First-principles data

Q: What does PBEsol give for ZrSnSe4 (No. 65)?
A: The computed band gap is 0.00 eV.